Calculated properties

r2SCAN-D4//PBE0-D3(BJ) run on gas-phase reaction Al(dmap)I2 → Al(CH3)I2 + CH3N(CH3)CH2CHO, dmap: 1-dimethylamino-2-propoxide (remark: not checked against measurements) finished: enthalpy of reaction at 298 K = 292.9 kJ mol⁻¹
ωB97M(2)//PBE0-D3(BJ) run on gas-phase reaction ZnH(nPr) → ZnH2 + propene (remark: not checked against measurements) finished: enthalpy of reaction at 298 K = 97.4 kJ mol⁻¹
PBE0-D3(BJ)//ωB97X-D3(BJ) run on gas-phase ligand exchange Ti(CH3)2Cp2 + AlH3 → TiH(CH3)Cp2 + AlH2(CH3) (remark: not checked against measurements) finished: ΔH_rxn at 298 K = -36.6 kJ mol⁻¹
PBE0-D3(BJ)//ωB97X-D3(BJ) run on gas-phase protolysis Rh(CH2CHCH2)3 + HN(CH3)2 → Rh(CH2CHCH2)2(N(CH3)2) + CH3CHCH2 (remark: the same calculation in ωB97M-V missed its lab check on transition metals' reaction enthalpies) finished: ΔH_rxn at 298 K = 76.6 kJ mol⁻¹
PBE0-D3(BJ)//ωB97X-D3(BJ) run on WOCl4 + SiH2 → WO(SiH2Cl)Cl3 (insertion, gas phase) (remark: the same calculation in ωB97M-V missed its lab check on transition metals' reaction enthalpies) finished: ΔH_rxn at 298 K = -265.4 kJ mol⁻¹
PBE0-D3(BJ)//ωB97X-D3(BJ) run on the gas-phase oxidative addition Ru(C2H5)Cp(CO) + CH4 → RuH(C2H5)(CH3)Cp(CO) (remark: the same calculation in ωB97M-V missed its lab check on transition metals' reaction enthalpies) finished: ΔH_rxn at 298 K = 61.4 kJ mol⁻¹
CCSD(T)//PBE0-D3(BJ) run on gas-phase reaction HBr → Br + H (remark: not checked against measurements) finished: enthalpy of reaction at 298 K = 361.8 kJ mol⁻¹
r2SCAN-D4//ωB97X-D3(BJ) run on gas-phase reaction Si(CH3)2(N(CH3)2)2 + Si(OH)2(OSiH3)2 → Si(CH3)2(N(CH3)2)(OSi(OH)(OSiH3)2) + HN(CH3)2, second reactant: a molecular model of a geminal silanol; surface modeled: silica (remark: not checked against measurements) finished: ΔH_rxn at 298 K = -80.0 kJ mol⁻¹
RPBE//PBE0-D3(BJ) run on gas-phase reaction Al(C2H5)2Cp → AlH(C2H5)Cp + C2H4 (remark: the same calculation in ωB97M-V missed its lab check) finished: enthalpy of reaction at 298 K = 87.5 kJ mol⁻¹
ωB97M-V//ωB97X-D3(BJ) run on the gas-phase ligand exchange GaF3 + SiH2Cl2 → GaClF2 + SiH2ClF (remark: not checked against measurements) finished: ΔH_rxn at 298 K = -79.1 kJ mol⁻¹, Δ_rG(100 °C, 1 bar) = -84.2 kJ mol⁻¹, Δ_rG(200 °C, 1 bar) = -85.5 kJ mol⁻¹, Δ_rG(300 °C, 1 bar) = -86.8 kJ mol⁻¹, Δ_rG(400 °C, 1 bar) = -88.0 kJ mol⁻¹
PW6B95-D3(BJ)//ωB97X-D3(BJ) run on gas-phase reaction HfCpCl3 + SiH(OSiH3)3 → HfHCpCl2 + SiCl(OSiH3)3, second reactant: a molecular model of a hydride; surface modeled: silica (remark: not checked against measurements) finished: ΔH_rxn at 298 K = 90.5 kJ mol⁻¹
r2SCAN-D4//ωB97X-D3(BJ) run on gas-phase abstraction Co(tmeda)Cl2 + CH3 → Co(tmeda)Cl + CH3Cl, tmeda: tetramethylethylenediamine (remark: the same calculation in ωB97M-V missed its lab check on transition metals' reaction enthalpies) finished: ΔH_rxn at 298 K = 70.4 kJ mol⁻¹
PBE0-D3(BJ)//ωB97X-D3(BJ) run on exchange reaction ZnCl2(g) + BH3(g) → ZnHCl(g) + BH2Cl(g) (remark: not checked against measurements) finished: ΔH_rxn at 298 K = 8.0 kJ mol⁻¹
r2SCAN-D4//PBE0-D3(BJ) run on gas-phase reaction SnCl3(StBu) → SnCl3(SH) + Me2C=CH2 (remark: not checked against measurements) finished: enthalpy of reaction at 298 K = 83.7 kJ mol⁻¹
RPBE//PBE0-D3(BJ) run on gas-phase reaction CH2NH → CHNH + H (remark: not checked against measurements) finished: enthalpy of reaction at 298 K = 372.0 kJ mol⁻¹
CCSD(T)//PBE0-D3(BJ) run on gas-phase reaction NbBr5 + H2O → NbBr4(OH) + HBr (remark: not checked against measurements) finished: enthalpy of reaction at 298 K = 6.6 kJ mol⁻¹